Crystal	Symmetry	Theory	Remark	Result
MgTaB4	P6/mmm	r²SCAN	-	bulk modulus 210 GPa
ScZr14Ta	Amm2	r²SCAN	-	mean Bader charge (Sc) 1.21 e; mean Bader charge (Zr) 0.07 e; mean Bader charge (Ta) -2.14 e
MnAsS	Pmn21	r²SCAN	-	elastic constant (C11) 90.7 GPa; elastic constant (C12) 34.6 GPa; elastic constant (C13) 37.6 GPa; elastic constant (C22) 131 GPa; elastic constant (C23) 50.0 GPa; elastic constant (C33) 119 GPa
KNaPdTe2	Cmc21	r²SCAN+rVV10 shifted to the HSE06 gap	-	theoretical onset above band gap 0.50 eV; onset of direct absorption at 10 per μm 2.01 eV; efficiency of an ideal solar cell 0.5 μm thick by direct absorption 17.5 %
RbGeH3	P21/m	HSE06	-	theoretical least direct gap 3.30 eV; theoretical band gap with spin-orbit coupling 3.17 eV
ScHf2	C2/c	r²SCAN	metallic, and in good metals electrons carry most of the heat	bulk over shear modulus 1.58; longitudinal sound speed 4.13 km/s; transverse sound speed 2.42 km/s; mean sound speed 2.68 km/s; Debye temperature 282 K; minimum lattice thermal conductivity 0.62 W/(m K)
Zn2Sn2SbP3	C2	r²SCAN+rVV10 shifted to the HSE06 gap	-	refractive index at 589 nm (at 56° from c) 3.99; refractive index at 589 nm (along b) 4.27; refractive index at 589 nm (at 29° from a) 4.50
V2NiIr9	P4/mmm	r²SCAN	-	log moment slope with log volume 9.57; hydrostatic bulk modulus 335 GPa
Ba2CuSi	Amm2	r²SCAN	-	permittivity at 633 nm (ε1) 5.7; permittivity at 633 nm (ε2) 15
InAl2As3	Cc	r²SCAN+rVV10	-	hole mass (at 15° from the normal to the ab plane) 0.38 m_e; hole mass (at 15° from a) 0.55 m_e; hole mass (along b) 0.76 m_e
Zn2SiO4	Pbca	r²SCAN	-	electron density of states mass 0.37 m_e; effective density of conduction states at 300 K 5.6e+18 per cm³; distance to the next conduction band 1.49 eV; hole mass 5.2 m_e; hole density of states mass 7.6 m_e; effective density of valence states at 300 K 5.2e+20 per cm³
InMoOF2	P4/mmm	r²SCAN+U	-	energy above hull 251 meV/atom; density 5.90 g/cm³
Zr6Ge2Si	P-62m	r²SCAN	-	mean Bader charge (Zr) 1.01 e; mean Bader charge (Ge) -1.91 e; mean Bader charge (Si) -2.26 e
Pd14AuZn	Amm2	r²SCAN	-	magnetisation 0.20 T; spin polarisation at Fermi level -65 %
Zr6GaTe	I4/mmm	r²SCAN	-	nearest neighbours (Zr–Ga) 2.99 Å; nearest neighbours (Zr–Te) 2.99 Å; nearest neighbours (Zr–Zr) 3.00 Å
Na3PaNp2N6	C2/m	r²SCAN	-	formation energy -1.23 eV/atom
RhAsCl2	P3m1	r²SCAN+rVV10	-	distance to the next valence band 0.04 eV
Mg2Pd4Pt2P	I4/mmm	r²SCAN	-	nearest neighbours (Pt–P) 2.20 Å; nearest neighbours (Pd–P) 2.21 Å; nearest neighbours (Mg–Pt) 2.94 Å
La3Pt4Al2	C2/m	r²SCAN	-	width of hyperbolic range 0.00 eV; mean interband ε2 from 800 to 2500 nm 39
Nb2RhPd6	C2/m	r²SCAN	-	formation energy -0.38 eV/atom
CeW2Si2C	P4/mmm	r²SCAN	-	mean Bader charge (Ce) 1.54 e; mean Bader charge (W) 0.67 e; mean Bader charge (Si) -0.63 e; mean Bader charge (C) -1.62 e
K2La2O(BO3)2	P21/c	r²SCAN	-	gap slope with pressure 55.1 meV/GPa; theoretical gap slope with log volume -4.43 eV; theoretical least direct gap slope with log volume -4.69 eV; hydrostatic bulk modulus 80.4 GPa
Ta6Fe7	R-3m	r²SCAN	-	elastic constant (C11) 351 GPa; elastic constant (C12) 120 GPa; elastic constant (C13) 110 GPa; elastic constant (C33) 350 GPa; elastic constant (C44) 84.0 GPa; elastic constant (C14) 7.1 GPa
Sc2AgZn3	Fmmm	r²SCAN	-	reflectance (450 nm) 46 %; reflectance (550 nm) 48 %; reflectance (633 nm) 61 %; reflectance (650 nm) 62 %